monoclinic Na2YBiSe4 (space group P2/m); MACE-MPA-0 (machine-learned potential); softest optical mode frequency at q = 0 (negative if unstable): 51.33 cm^-1